Q: What does r²SCAN+rVV10 with HSE06 band edges give for P63/mmc MoS2(0001) on P-62m CaAgP(10-10)?
A: The VBM of MoS$_2$ relative to CaAgP is -1.23 eV and the CBM of MoS$_2$ relative to CaAgP is 0.0717 eV.

Task: estimate the r²SCAN+rVV10 with HSE06 band edges result for a film of cubic gallium antimonide (111)A on hexagonal molybdenum disulfide (0001).
Answer: VBM of GaSb relative to MoS$_2$ 0.682 eV and CBM of GaSb relative to MoS$_2$ -0.150 eV

Q: What does r²SCAN+rVV10 with HSE06 band edges give for orthorhombic nickel monosilicide (111) on top of CaFe2O4-type strontium indate (100), fit 2 (remark: this method failed a lab check: a barrier's change between two metals on one substrate)?
A: The n-type barrier height is 0.150 eV and the p-type barrier height is 3.34 eV.

Task: estimate the r²SCAN+rVV10 with HSE06 band edges result for 1L-HfSeS/1L-zirconium disulfide.
Answer: CBM of HfSeS relative to ZrS$_2$ 0.278 eV

Task: estimate the r²SCAN+rVV10 result for cubic gallium arsenide (110) deposited on cubic lead selenide (100).
Answer: work of separation W$_{sep}$ 0.358 J m⁻², shortest distance across the interface 2.51 angstrom and interfacial dipole 0.390 eV

Q: What does r²SCAN+rVV10 give for monolayer platinum disulfide contacted by dicalcium nitride (remark: the sheet didn't stay whole)?
A: The work of separation without relaxation is 2.34 J m⁻², the out-of-plane spacing between the 2D layer and the electrode is 2.23 angstrom, the contact work function is 3.61 eV and the VL shift on addition of the two-dimensional layer is 1.45 eV.

Task: estimate the r²SCAN+rVV10 with HSE06 band edges result for WC-type zirconium monotelluride (11$\bar{2}$0) on top of trigonal barium zincate (10$\bar{1}$0) (remark: this method failed a lab check: a barrier's change between two metals on one substrate).
Answer: n-type barrier height 0.942 eV and p-type barrier height 3.04 eV

Task: estimate the r²SCAN+rVV10 result for orthorhombic Ba$_5$Sb$_4$(100) deposited on cubic germanium(100).
Answer: work of separation W$_{sep}$ 1.52 J m⁻², shortest distance across the interface 2.60 angstrom and interfacial dipole -0.398 eV

Q: What does r²SCAN+rVV10 with HSE06 band edges give for a film of cubic cadmium telluride (110) on hexagonal lithium peroxide (10$\bar{1}$2)?
A: The VBM of CdTe relative to LiO is 1.48 eV and the CBM of CdTe relative to LiO is -1.59 eV.

Q: What does r²SCAN+rVV10 give for F-43m InP(110) on P2/c ScTaO4(110)?
A: The work of separation W$_{sep}$ is 0.587 J m⁻², the shortest distance across the interface is 2.09 angstrom and the interfacial dipole is 0.481 eV.

Task: estimate the r²SCAN+rVV10 result for cubic ScPd$_3$(111) deposited on trigonal SrMg$_2$As$_2$(0001), fit 2 (remark: this method failed a lab check: work of separation).
Answer: work of separation W$_{sep}$ 1.70 J m⁻²

Task: estimate the r²SCAN+rVV10 result for hcp lutetium(10$\bar{1}$1) deposited on cubic zirconium nitride (100).
Answer: work of separation W$_{sep}$ 2.77 J m⁻², shortest distance across the interface 2.33 angstrom and ΔΦ (Lu relative to ZrN) 1.34 eV

Task: estimate the r²SCAN+rVV10 result for hexagonal tantalum disilicide (0001) deposited on trigonal platinum disulfide (0001) (remark: this method failed a lab check: work of separation).
Answer: work of separation W$_{sep}$ 1.26 J m⁻²

Q: What does r²SCAN+rVV10 with HSE06 band edges give for tetragonal titanium aluminide (101) on top of trigonal gallium phosphate (10$\bar{1}$2), fit 2 (remark: this method failed a lab check: a barrier's change between two metals on one substrate)?
A: The n-type barrier height is 2.29 eV and the p-type barrier height is 4.42 eV.

Q: What does r²SCAN+rVV10 with HSE06 band edges give for a film of trigonal CaZn$_2$As$_2$(0001) on rhombohedral alumina(01$\bar{1}$2), fit 2?
A: The VBM of CaZn$_2$As$_2$ relative to Al$_2$O$_3$ is 4.10 eV and the CBM of CaZn$_2$As$_2$ relative to Al$_2$O$_3$ is -2.88 eV.

Task: estimate the r²SCAN+rVV10 with HSE06 band edges result for a film of rocksaline MgMoN$_2$(0001) on orthorhombic ruthenium diantimonide (010).
Answer: VBM of MgMoN$_2$ relative to RuSb$_2$ 0.704 eV and CBM of MgMoN$_2$ relative to RuSb$_2$ 1.46 eV

Q: What does HSE06 with r²SCAN's spin-orbit shift give for 1L-hafnium diselenide/1L-MoSSe?
A: The calculated E$_g$(MoSSe) is 1.94 eV and the calculated E$_g$(HfSe$_2$) is 1.13 eV.

Q: What does r²SCAN+rVV10 give for I4/mmm Pt2Si(112) on R-3m Bi2Se3(0001)?
A: The shortest distance across the interface is 2.68 angstrom and the interfacial dipole is 0.396 eV.

Task: estimate the r²SCAN+rVV10 result for yttrium(0001) in contact with anti-rutile-structured dititanium nitride (110).
Answer: work of separation W$_{sep}$ 2.64 J m⁻², work of adhesion W$_{ad}$ (at most 2γ_metal) 2.42 J m⁻², contact angle 0 ° and vertical distance across the interface 1.99 angstrom

Task: estimate the r²SCAN+rVV10 result for orthorhombic indium monosulfide (010) deposited on orthorhombic disilicon dinitride oxide (110).
Answer: work of separation W$_{sep}$ 1.24 J m⁻², shortest distance across the interface 2.17 angstrom and interfacial dipole 0.133 eV

Task: estimate the r²SCAN+rVV10 with HSE06 band edges result for a film of orthorhombic tin monosulfide (100) on rhombohedral Ba$_2$PCl(0001).
Answer: VBM of SnS relative to Ba$_2$PCl -0.481 eV and CBM of SnS relative to Ba$_2$PCl -1.07 eV

Task: estimate the r²SCAN with HSE06 band edges result for the lanthanum disilicide/Ga$_2$AsP(001) metal-semiconductor junction (remark: this method failed a lab check: a barrier's change between two contacts on one III–V crystal; this method failed a lab check: a barrier's change between two nitrides or other such compounds on Si or Ge).
Answer: n-type barrier height 0.985 eV and p-type barrier height 0.823 eV

Task: estimate the r²SCAN+rVV10 with HSE06 band edges result for a film of tetragonal manganese dioxide (100) on tetragonal barium titanate (100).
Answer: VBM of MnO$_2$ relative to BaTiO$_3$ 0.195 eV and CBM of MnO$_2$ relative to BaTiO$_3$ -1.31 eV

Q: What does r²SCAN+rVV10 give for Immm Li2PdO2(011) on P63/mmc WSe2(0001)?
A: The work of separation W$_{sep}$ is 0.438 J m⁻², the shortest distance across the interface is 2.65 angstrom and the interfacial dipole is -0.301 eV.